Calculations on cubic Fr₂KYBr₆ (Fm3̄m) with PET-MAD-S 1.6 (machine-learned potential) yield a shear modulus (Hill average) of 6.37 GPa, a Young's modulus (Hill average) of 16.58 GPa, an elastic constant C11 of 33.81 GPa, an elastic constant C12 of 3.91 GPa, an elastic constant C44 of 3.30 GPa and a Poisson's ratio (Hill average) of 0.301.

With SevenNet-l3i5 (machine-learned potential), we obtain for Sc<sub>2</sub>ZnGeO<sub>6</sub> (R3) a shear modulus (Hill average) of 65.72 GPa, a Young's modulus (Hill average) of 165.5 GPa, an elastic constant C11 of 284.2 GPa, an elastic constant C12 of 124.8 GPa, an elastic constant C13 of 55.30 GPa and an elastic constant C33 of 119.9 GPa.

Calculations on AgIn3As2Se2 (P-4m2) with PET-OMAD-S (machine-learned potential) yield a shear modulus (Hill average) of 19.15 GPa, a Young's modulus (Hill average) of 51.20 GPa, an elastic constant C11 of 84.48 GPa, an elastic constant C12 of 29.45 GPa, an elastic constant C13 of 44.01 GPa and an elastic constant C33 of 66.61 GPa.

With GFN1-xTB (tight binding), we obtain for ordered Ga<sub>0.25</sub>Al<sub>0.75</sub>P<sub>0.75</sub>Sb<sub>0.25</sub> (R3m) a shear modulus (Hill average) of 32.04 GPa, a Young's modulus (Hill average) of 83.56 GPa, an elastic constant C11 of 120.1 GPa, an elastic constant C12 of 50.45 GPa, an elastic constant C13 of 43.02 GPa and an elastic constant C33 of 126.5 GPa.

Calculations on BaPbS2 (Pm) with PET-OMAD-S (machine-learned potential) yield a shear modulus (Hill average) of 15.62 GPa, a Young's modulus (Hill average) of 41.08 GPa, a Poisson's ratio (Hill average) of 0.315, a longitudinal speed of sound in a polycrystal of 3.174 km/s, a transverse speed of sound in a polycrystal of 1.651 km/s and an elastic Debye temperature of 177.8 K.

With CHGNet 0.3.0+D3(BJ) (machine-learned potential), we obtain for KY<sub>2</sub>FeO<sub>6</sub> (R-3) a shear modulus (Hill average) of 27.20 GPa, a Young's modulus (Hill average) of 72.23 GPa, an elastic constant C11 of 153.1 GPa, an elastic constant C12 of 72.44 GPa, an elastic constant C13 of 27.73 GPa and an elastic constant C33 of 98.88 GPa.

Calculations on In<sub>3</sub>Ga<sub>2</sub>AlSb<sub>6</sub> (P-4m2) with GGA-PBEsol yield a shear modulus (Hill average) of 22.94 GPa, a Young's modulus (Hill average) of 58.92 GPa, an elastic constant C11 of 79.27 GPa, an elastic constant C12 of 23.34 GPa, an elastic constant C13 of 34.69 GPa and an elastic constant C33 of 65.67 GPa.

Calculations on ordered Sc<sub>0.4</sub>Ga<sub>0.6</sub>N (Imm2) with MACE-MPA-0 (machine-learned potential) yield a shear modulus (Hill average) of 55.27 GPa, a Young's modulus (Hill average) of 146.5 GPa, a Poisson's ratio (Hill average) of 0.325, a longitudinal speed of sound in a polycrystal of 6.685 km/s, a transverse speed of sound in a polycrystal of 3.401 km/s and an elastic Debye temperature of 484.7 K.